Simulation summary

## PbHgSr (P63mc, hexagonal)
r2SCAN, Reuss's bound at 300 K results
B_R (300 K, r2SCAN): 31 GPa

## B2 TlCl
r2SCAN+rVV10 results
lowest optical phonon frequency ω_opt(Γ): 61 1/cm
highest optical phonon frequency for q → 0 including the nonanalytic term: 169 1/cm
1/ε_∞ − 1/ε_0: 0.170

## K2NiF4-type PbBa2O4
r2SCAN+rVV10 results
net magnetization: 0.00 μ_B/atom

## Nb5PbSe8 (C2/m, monoclinic)
r²SCAN results
remark: the magnetic order is undecided
maximum local magnetic moment: 0.09 μB
saturation magnetization: 0.01 T
magnitude of the spin polarisation of the Fermi-level density of states: 10 %
energy change from FM to the most stable non-FM ordering: 1 meV per magnetic atom

## Na2TaSbO6 (P21/c)
r2SCAN, of the electrons alone, at long wavelengths results
real part of the refractive index: 2.055
refractive index anisotropy (Δn): 0.029

## Mn3GeS4 (Pm-3m)
r2SCAN+rVV10, averaged at 300 K results
mean hole effective mass m_h*: 0.09 m₀

## α-GaGeTe
r2SCAN+rVV10 results
decomposition energy ΔE_d (compound minus competing phases): -3 meV atom⁻¹

## YCdSn (P4/nmm)
r²SCAN results
mean atomic volume: 25.4 Å³/atom

## KBiF4 (P4/mmm)
r²SCAN results
D_calc: 5.48 g/cm3
atomization energy per atom: 3.88 eV per atom

## NbTlOCl4 (C2, monoclinic)
r2SCAN, of the electrons alone results
refractive index anisotropy (Δn): 0.267
real part of the refractive index: 2.067

## InY2KTe4 (R-3m, rhombohedral)
r2SCAN+rVV10 results
D_calc: 5.12 g/cm3
decomposition energy ΔE_d (compound minus competing phases): 10 meV atom⁻¹
atomization energy per atom: 4.19 eV per atom

## ThMn2B6 (Immm)
r²SCAN results
incompressibility: 208 GPa

## CaInSn2 (P4/mmm)
linear response in PBEsol results
electron-phonon coupling constant λ: 0.74

## Zr3C2 (Fddd, orthorhombic)
GGA-PBEsol results
full-QHA α_V/3 at 300 K (PBEsol): 5.0 ppm/K
degree of compensation of positive thermal expansion by NTE modes at T = 300 K, calculated with PBEsol: 0.0 %

## cubic NbSrO3, wavelength: 633, thickness: 10
PBE, from the optical spectrum results
intraband plasma frequency: 4.71 eV

## ThSmN2Br (P2/m, monoclinic)
r²SCAN results
remark: 4f levels left out
calculated bandgap: 1.83 eV